Computed values

When CrZnMg14O16 in Pmmm, no. 47 is calculated with r²SCAN+U, the average atomic basin volume of magnesium from Bader analysis is 4.5 Å³, the average atomic basin volume of zinc from Bader analysis is 8.5 Å³, the average atomic basin volume of chromium from Bader analysis is 9.2 Å³ and the average atomic basin volume of oxygen from Bader analysis is 13.8 Å³.